Compound	Symmetry	Case	Theory	Remark	Surface energy σ [J m⁻²]
(100) CaPt₂ScTi surface	I4̄m2, #119	6.6 Å film	PBEsol	-	1.43
(112̄0) Co₃Ru₅ surface	P3m1, #156	4.0 Å film	PET-OMat-S (machine-learned potential)	-	2.83
Ti3Nb3GeSi2	P-62m	(10-10) surface, 17.7 Å film	r²SCAN	-	2.59
(100) La₄OSn₂ surface	I4/mmm, #139	7.2 Å film	MACE-MPA-0 (machine-learned potential)	-	0.70
(001) RhV₄ surface	C2/m, #12	13.1 Å film	HISS	doubtful: it includes the strain energy of another functional's geometry	3.03
Ta3NbV	C2/m	(010) surface, 9.1 Å film	rev-vdW-DF2	doubtful: it includes the strain energy of another functional's geometry	2.59
(010) CrV surface	Cmmm, #65	4.1 Å film	PBEsol	-	3.13
(110) MgO₂ surface	Pa3̄, #205	5.1 Å film	HSE06	-	1.91
AuCuIn	I4/mmm	(001) surface, 20.4 Å film	PET-MAD-S 1.6 (machine-learned potential)	-	0.72
(100) AgSb₄Sn₅ surface	I4/mmm, #139	12.0 Å film	PET-MAD-S 1.6 (machine-learned potential)	-	0.25
(0001) NiSe surface	P6₃/m, #176	3.7 Å film	r²SCAN	-	0.39
(100) Al₂PtYZn surface	I4mm, #107	12.2 Å film	r²SCAN	-	1.53
(101) As₂SrZn₂ surface	I4/mmm, #139	11.5 Å film	MS-PBEl	doubtful: it includes the strain energy of another functional's geometry	0.49
(110) CoFe₅Ni₄ surface	P4/mmm, #123	5.2 Å film	PET-OMat-S (machine-learned potential)	-	2.47
(100) Cl₂H₃Rb₅ surface	C2/m, #12	18.7 Å film	GAM	doubtful: it includes the strain energy of another functional's geometry	0.25
(100) CuNbPtRh surface	I4̄m2, #119	3.9 Å film	HSE06	doubtful: it includes the strain energy of another functional's geometry	2.40
(110) Ni₂RuY₃ surface	P4/mmm, #123	9.4 Å film	MACE-MPA-0 (machine-learned potential)	-	1.07
Ca3CrN3	Cmcm	(001) surface, 5.0 Å film	PET-OMat-S (machine-learned potential)	-	0.55
(001) Pt₅RhTa₆ surface	Immm, #71	17.8 Å film	optB86b-vdW	doubtful: it includes the strain energy of another functional's geometry	2.90
(101̄0) AgAl₃Ta₂ surface	P6₃/mmc, #194	9.0 Å film	SevenNet-0 (machine-learned potential)	-	1.52
(010) O₂SnZn surface	Pm, #6	5.1 Å film	PBEsol	-	0.67
Sc7Rh2Se2	Imm2	(010) surface, 7.0 Å film	PBEsol	-	1.93
(010) AlLa₂Si surface	Amm2, #38	6.7 Å film	PBEsol	-	1.22
CaTiSb2	R3m	(11-20) surface, 6.0 Å film	PBEsol	-	0.82